YCu2Ge2 [#139] by PBE → D(E) averaged from about 0.2 eV below to about 0.2 eV above E_F 0.226 states/eV per atom
BaSbCl [#9], (010) surface plane, 5.3 Å thick layer by PBE (remark: doubtful: the cells may differ in a second way, such as a distortion that only some of them made, so their differences needn't come from the stated change) → mean distance to the closest neighbouring atom 2.871 Å, film thickness t from the outermost nuclear positions 6.358 Å, separation of the closest pair of atoms 2.680 Å